Crystal  Method  Remark  0 K thermochemical threshold energy [eV]
dissociative ionization of gas-phase GeCl2Br by electron impact to give GeClBr⁺ + Cl + 2e⁻  PBE0-D3(BJ)//ωB97X-D3(BJ)  not checked against measurements  11.85